{"formula": "amorphous phase of In-Ga-Zn-O with 4:1:1 cation stoichiometry", "case": "O atom (bonded to 3 In and 1 Ga at 1.96 to 2.44 Å), defect-free, melt-quenched sample 6", "xc": "r2SCAN", "remark": "such values missed their lab check; a learned potential made the glass", "quadrupole coupling C_Q of ¹⁷O [MHz]": 3.44, "field-gradient asymmetry η": 0.35}
{"formula": "a-InZnO (In:Zn = 1:5)", "case": "O atom (bonded to 4 Zn; 3.91 Å from the defect) at interstitial H (charge +1; as a hydroxyl; nearest metals Zn at 2.2 Å, Zn at 2.4 Å, Zn at 2.4 Å, Zn at 2.7 Å and In at 2.7 Å)", "xc": "r2SCAN", "remark": "such values missed their lab check; a learned potential made the glass; includes a lasting rearrangement of the glass", "quadrupole coupling C_Q of ¹⁷O [MHz]": 2.83, "field-gradient asymmetry η": 0.54}
{"formula": "a-InGaO (In:Ga = 1:5)", "case": "O atom (bonded to 3 Ga; 2.44 Å from the defect) at an O vacancy with one H 2.2 Å away (charge -1; as H on metal; the missing O was bonded to 3 Ga; the metals nearest to the vacant site are Ga at 1.5 Å, Ga at 1.6 Å, Ga at 2.2 Å, In at 3.2 Å and Ga at 3.4 Å)", "xc": "LAK on r2SCAN geometries", "remark": "such values missed their lab check; a learned potential made the glass; metals trap two of the electrons, and in HSE06 such forms are almost never as stable as charge +1", "quadrupole coupling C_Q of ¹⁷O [MHz]": 6.49}
{"formula": "a-GaZnO (Ga:Zn = 1:2)", "case": "O atom (bonded to 1 Ga and 3 Zn; 3.44 Å from the defect) at interstitial H (charge -1; as a hydroxyl; nearest metals Zn at 2.4 Å, Zn at 2.4 Å, Ga at 2.5 Å, Zn at 2.9 Å and Zn at 3.1 Å)", "xc": "r2SCAN", "remark": "such values missed their lab check; a learned potential made the glass; metals trap two of the electrons, and in HSE06 such forms are almost never as stable as charge +1; includes a lasting rearrangement of the glass; the sign means little, as η is near 1", "quadrupole coupling C_Q of ¹⁷O [MHz]": -2.54, "field-gradient asymmetry η": 0.99}
{"formula": "a-GaZnO (Ga:Zn = 2:1)", "case": "O atom (bonded to 1 Ga and 2 Zn; 2.75 Å from the defect) at interstitial H (charge -1; as H on metal; nearest metals Ga at 1.6 Å, Ga at 2.7 Å, Zn at 3.0 Å, Zn at 3.0 Å and Ga at 3.1 Å)", "xc": "LAK on r2SCAN geometries", "remark": "such values missed their lab check; a learned potential made the glass; usually not the lowest form at this charge", "quadrupole coupling C_Q of ¹⁷O [MHz]": 4.75}
{"formula": "a-GaZnO (Ga:Zn = 1:1)", "case": "O atom (bonded to 2 Ga and 2 Zn; 2.92 Å from the defect) at interstitial H (charge +1; as a hydroxyl; nearest metals Zn at 2.3 Å, Ga at 2.6 Å, Ga at 2.6 Å, Zn at 2.6 Å and Zn at 2.7 Å)", "xc": "HSE06 on r2SCAN geometries", "remark": "such values missed their lab check; a learned potential made the glass", "quadrupole coupling C_Q of ¹⁷O [MHz]": 3.38}
{"formula": "amorphous-phase Ga2O3", "case": "O atom (bonded to 3 Ga; 3.02 Å from the defect) at interstitial H (charge +1; as a hydroxyl; nearest metals Ga at 2.5 Å, Ga at 2.5 Å, Ga at 2.8 Å, Ga at 2.9 Å and Ga at 3.2 Å)", "xc": "r2SCAN", "remark": "such values missed their lab check; a learned potential made the glass; includes a lasting rearrangement of the glass", "quadrupole coupling C_Q of ¹⁷O [MHz]": 5.87, "field-gradient asymmetry η": 0.36}
{"formula": "amorphous phase of In-Ga-Zn-O with 1:1:2 cation stoichiometry", "case": "O atom (neighbours Ga at 1.85 Å (which has 4 O), Zn at 1.90 Å (4 O), Ga at 1.93 Å (3 O); 3.07 Å from the defect) at an O vacancy (charge 0; the missing O was bonded to 1 Ga and 2 Zn; nearest metals Zn at 1.6 Å, Ga at 1.6 Å, Zn at 2.1 Å, Zn at 3.3 Å and Ga at 3.3 Å)", "xc": "r2SCAN", "remark": "such values missed their lab check; a learned potential made the glass; includes a lasting rearrangement of the glass", "quadrupole coupling C_Q of ¹⁷O [MHz]": 5.05, "field-gradient asymmetry η": 0.27}
{"formula": "a-InZnO (In:Zn = 2:1)", "case": "O atom (bonded to 3 In; 2.73 Å from the defect) at an O vacancy (charge +2; the missing O was bonded to 3 In and 1 Zn; nearest metals Zn at 2.0 Å, In at 2.4 Å, In at 2.5 Å, In at 2.6 Å and In at 3.3 Å)", "xc": "LAK on r2SCAN geometries", "remark": "such values missed their lab check; a learned potential made the glass", "quadrupole coupling C_Q of ¹⁷O [MHz]": -4.62}
{"formula": "amorphous phase of In-Ga-Zn-O with 2:1:1 cation stoichiometry", "case": "O atom (bonded to 4 In; 3.28 Å from the defect) at interstitial H (charge -1; as a hydroxyl; nearest metals In at 2.4 Å, Ga at 2.5 Å, In at 2.8 Å, In at 2.8 Å and In at 3.2 Å)", "xc": "LAK on r2SCAN geometries", "remark": "such values missed their lab check; a learned potential made the glass; it may ionize in a larger cell; metals trap two of the electrons, and in HSE06 such forms are almost never as stable as charge +1; includes a lasting rearrangement of the glass", "quadrupole coupling C_Q of ¹⁷O [MHz]": -2.82}
{"formula": "a-InZnO (In:Zn = 5:1)", "case": "O atom (bonded to 1 In and 2 Zn; 2.69 Å from the defect) at interstitial H (charge -1; as H on metal; nearest metals Zn at 1.7 Å, In at 2.2 Å, In at 2.4 Å, Zn at 3.1 Å and In at 3.1 Å)", "xc": "HSE06 on r2SCAN geometries", "remark": "such values missed their lab check; a learned potential made the glass; usually not the lowest form at this charge; includes a lasting rearrangement of the glass", "quadrupole coupling C_Q of ¹⁷O [MHz]": 3.39}
{"formula": "amorphous In-Ga oxide (In:Ga = 1:1)", "case": "O atom (bonded to 2 In and 1 Ga; 3.25 Å from the defect) at interstitial H (charge +1; as a hydroxyl; nearest metals Ga at 2.5 Å, In at 2.6 Å, In at 2.9 Å, Ga at 3.1 Å and Ga at 3.2 Å)", "xc": "HSE06 on r2SCAN geometries", "remark": "such values missed their lab check; a learned potential made the glass", "quadrupole coupling C_Q of ¹⁷O [MHz]": 3.26}